With rev-vdW-DF2, we obtain for *CH3N(CH)CH2 → *CH3N(CH)CH + *H over Ni(111) a breaking C-H bond distance at the TS of 1.67 Å, an abs(ν_imag) at the TS, rigid slab of 828 1/cm, a net Bader charge of the adsorbate at the transition state of -0.47 e and a ZPE(TS) − ZPE(reactant state) of -0.16 eV.
Calculations on the reaction Rh(CH3CH(CH2)CH3)(CO)2* → Rh(CH3C(CH2)CH3)(CO)2* + H* on Al/Rh-terminated RhAl(110) with rev-vdW-DF2 (remark: the barrier may be too low, as DFT didn't follow the whole path) yield a breaking C-H bond distance at the TS of 1.57 Å, an abs(ν_imag) at the TS, rigid slab of 619 1/cm, a net Bader charge of the adsorbate at the transition state of -0.86 e and a ZPE(TS) − ZPE(reactant state) of -0.13 eV.
Calculations on the reaction dmap* → CH3N(CH3)CH2C(CH3)O* + H* on Si-terminated NiSi2(111) (dmap: 1-dimethylamino-2-propoxide) with rev-vdW-DF2 (remark: the barrier may be too low, as DFT didn't follow the whole path) yield a breaking C-H bond distance at the TS of 2.25 Å, an abs(ν_imag) at the TS, rigid slab of 235 1/cm, a net Bader charge of the adsorbate at the transition state of -1.23 e and a ZPE(TS) − ZPE(reactant state) of -0.21 eV.
With rev-vdW-DF2, we obtain for the reaction cyclo[CH2CHCHCHCHCH]* → C6H6* + H* on Si-terminated C54-TiSi2(111) a breaking C-H bond distance at the TS of 1.42 Å, an abs(ν_imag) at the TS, rigid slab of 926 1/cm, a net Bader charge of the adsorbate at the transition state of -0.23 e and a ZPE(TS) − ZPE(reactant state) of -0.18 eV.